ScHf2IrPt2SnBiSb (space group Imm2) (gap: G0W0, wavelength: 365, period: 100, width: 30, height: 150) was studied in r2SCAN with the gap of G₀W₀@r2SCAN, with independent particles, where its optical constant n of the film at a wavelength of 365 nm equals 3.70 and its 365 nm k value of the film equals 2.70.
LiY2MgSn2Bi2 (space group P-4m2, tetragonal) was studied in r2SCAN, where its ρ equals 6.87 g cm⁻³, its ΔE vs. competing phases equals 61 meV per atom, its E_coh per atom equals 3.49 eV/atom and its density of states at the Fermi level equals 0.21 per eV per atom.
Within r2SCAN, beta-MnS (space group F-43m, cubic) is found to have a ρ of 3.40 g cm⁻³, a ΔE vs. competing phases of -99 meV per atom and an E_coh per atom of 4.21 eV/atom. Measurements on it find a density of 3.3 g/cm³ (β). Measurements on MnS (Fm-3m) find a cohesive energy of 4.03 eV per atom.
ZrAuGa (space group F-43m, cubic) was studied in r2SCAN, where its atomic volume equals 20.5 Å3/atom.
Within r2SCAN, MnGe3O8 (space group Cmmm, orthorhombic) (temperature: 300) is found to have a four-phonon scattering rate of heat-carrying phonons normalized to their total rate at 300 K (Boltzmann equation, r2SCAN functional) of 2.6 % and a phonon mean free path at 50% cumulative lattice thermal conductivity at 300 K (BTE, r2SCAN) of 73.9 nm.
KVMoO6 (space group Cc, monoclinic) was studied in DD-r2SCANH with spin-orbit coupling, where its energy by which the lowest direct gap exceeds the band gap with the DD-r2SCANH functional equals 0.33 eV.
Within r2SCAN, BaPbMnReO6 (space group Imm2, orthorhombic) is found to have a largest atomic magnetic moment of 3.97 Bohr magnetons, a μ_0M_s of 0.00 T and an energy change from FM to the most stable non-FM ordering of -16 meV per magnetic atom.
Within r2SCAN, HfSnO4(010) surface (space group Pmn2_1, orthorhombic) is found to have a γ_surf of 1.50 J/m^2.
CdMnSnO4 (space group P4122) (temperature: 300, grain: 50) was studied in Boltzmann equation in PET-OMat, on a structure that the potential relaxed and DFT didn't, where its mean phonon thermal conductivity κ_ph at 300 K from the Peierls-Boltzmann equation with a learned interatomic potential equals 6.90 W/m-K, its κ_L along the highest-κ_L direction (BTE, MLIP, 300 K) equals 8.03 W/m-K, its min. principal κ_L (300 K, BTE, MLIP) equals 6.33 W/m-K, its ratio of maximum to minimum directional lattice thermal conductivity at 300 K from the Boltzmann transport equation with a machine learning interatomic potential equals 1.27, its mean phonon thermal conductivity κ_ph at 300 K for isotopically pure material (Boltzmann transport, machine-learned force field) equals 6.96 W/m-K and its average phonon broadening relative to mode frequency at 300 K from the BTE with a machine-learning force field equals 2.10 %.
Within Meep, on r2SCAN, CoRuSi2 (space group R3) is found to have a wire-grid polarizer extinction ratio at 193 nm of 28.7 dB and a WGP transmission T (λ = 193 nm) of 30 %.
BaTl2O (space group P4/nmm) was studied in r2SCAN, where its atomic volume equals 25.9 Å3/atom.
AgGaOS (space group P21/c) was studied in r2SCAN, where its magnetic moment per atom equals 0.00 μB/atom.
K3CuO3 (space group P-1, triclinic) was studied in r2SCAN+U, where its atomic volume equals 17.0 Å3/atom.
WTeSe (space group R3m) (carriers: electrons) was studied in PBEsol, with the gap widened to HSE06's, where its electronic dielectric constant with a scissor shift to the HSE06 band gap equals 12.6 and its ε_static (E_g widened to the HSE06 value) equals 13.2.
Within r2SCAN+U, Mg4NiO5 (space group P6_3/mmc, hexagonal) is found to have an atomic volume of 9.3 Å3/atom.
HfTi3RhIr3GeSb3 (space group R3m, rhombohedral) was studied in r2SCAN, where its shear elastic modulus equals 56 GPa and its E-modulus equals 151 GPa.
Within r2SCAN, LiAl2F7 (space group C2/c, monoclinic) is found to have a magnetic moment per atom of 0.00 μB/atom.
Within PBEsol, with HSE06's band energies, ZnSiSb2 (space group I-42d, tetragonal) (carriers: electrons) (remark: not converged) is found to have an electron mobility along the highest-mobility axis (full matrix elements) of 1000 cm²/Vs, a μ_n in the basal plane of a hexagonal, trigonal or tetragonal structure of 960 cm²/Vs, an electron mobility along the c axis of a tetragonal, trigonal or hexagonal crystal of 1000 cm²/Vs, a μ(m*_DOS/m_0)^(3/2) for electrons of 620 cm²/Vs and an electron momentum scattering time of 160 fs.
Within r2SCAN+U, RhMoO4 (space group Cmmm, orthorhombic) (remark: the magnetic order is undecided) is found to have a magnetic moment per atom of 0.17 μB/atom.
Within r2SCAN, Ti8C5(01-12) surface (space group R-3m, rhombohedral) is found to have a γ_surf of 2.08 J/m^2.
Within HSE06, LuScAl2O6 (space group Pmc2_1, orthorhombic) is found to have a computed smallest direct band-gap energy E_g,dir of 6.60 eV.
Within r2SCAN+rVV10, defect chalcopyrite ZnGa2Se4 (space group I-4) is found to have an atomic volume of 23.7 Å3/atom.
CdZnAs2P2 (space group C222_1, orthorhombic) was studied in r2SCAN, where its atomic volume equals 21.9 Å3/atom.
Within r2SCAN, Li2CuVS4 (space group I-42m, tetragonal) is found to have a shear elastic modulus of 15 GPa and an E-modulus of 40 GPa.
rock salt RaSe (space group Fm-3m, cubic) (temperature: 300) was studied in Boltzmann equation in r2SCAN, where its r²SCAN-calculated mean κ_ph at 300 K equals 4.82 W/m-K, its r2SCAN BTE phonon thermal conductivity κ_ph in the direction of poorest heat conduction at 300 K equals 4.82 W/m-K, its r2SCAN Boltzmann-transport lattice thermal conductivity anisotropy (highest/lowest direction) at 300 K equals 1.00, its mean fractional phonon linewidth at T = 300 K from r²SCAN Boltzmann transport calculations equals 1.81 % and its fraction of the phonon thermal conductivity carried by interband tunneling at 300 K (r2SCAN BTE) equals 0.63 %.
Within Ziman's formula (on r2SCAN's electron-phonon coupling, with PBEsol's spin-orbit correction), La5AuTe4 (space group I4/mmm) (spin-orbit: if heavy) is found to have a relative increase in electron-phonon resistivity with temperature at 300 K in r²SCAN (spin-orbit correction included, if any) of 0.340 % per K.
Within HSE06, Li12U3WN12 (space group Im-3m, cubic) is found to have a computed E_gap of 1.01 eV.
Within r2SCAN, Sr8MnGe (space group R3m) is found to have a formation energy per atom of -0.15 eV/atom.
Within r2SCAN, TlHf2V3O12 (space group R-3c) is found to have a shear elastic modulus of 37 GPa and an E-modulus of 100 GPa.
LiZnInAsP (space group P3m1, trigonal) was studied in r2SCAN, where its bulk elastic modulus equals 65 GPa.
Within HSE06, BaMg4SnSb2 (space group R-3m, rhombohedral) is found to have a formation energy per atom of -0.67 eV/atom.
ordered InAs0.2P0.8 (space group I-4, tetragonal) was studied in r2SCAN+rVV10, where its bulk elastic modulus equals 68 GPa.